Calculations on a substrate-free Hf0.5Zr0.5O2 film with a thickness of 5 cation layers, cut parallel to the (111) plane of the polar Pca21 crystal (Ps along c, interleaved Hf and Zr atomic layers, double-sided NH3 adsorption, 1 per side per 45 Å² cell) with r²SCAN+rVV10 (remark: not checked against measurements) yield a mean metal–ligand bond distance ⟨d⟩ in metal layer 1 numbered from the positive polar face of 2.114 angstrom, a mean metal–ligand bond distance ⟨d⟩ in metal layer 2 numbered from the positive polar face of 2.131 angstrom, a mean metal–ligand bond distance ⟨d⟩ in metal layer 3 numbered from the positive polar face of 2.130 angstrom, a mean metal–ligand bond distance ⟨d⟩ in metal layer 4 numbered from the positive polar face of 2.132 angstrom and a mean metal–ligand bond distance ⟨d⟩ in metal layer 5 numbered from the positive polar face of 2.130 angstrom.

Calculations on a substrate-free HfO2 film with a thickness of 4 cation layers, cut parallel to the (111) plane of the polar Pca21 crystal (P ∥ c, OH⁻(ads) on the P+ face and H⁺(ads) on the P− face, 1 of each per 45 Å² cell) with r²SCAN+rVV10 (remark: not checked against measurements) yield a mean metal–ligand bond distance ⟨d⟩ in metal layer 1 numbered from the positive polar face of 2.135 angstrom, a mean metal–ligand bond distance ⟨d⟩ in metal layer 2 numbered from the positive polar face of 2.130 angstrom, a mean metal–ligand bond distance ⟨d⟩ in metal layer 3 numbered from the positive polar face of 2.131 angstrom and a mean metal–ligand bond distance ⟨d⟩ in metal layer 4 numbered from the positive polar face of 2.110 angstrom.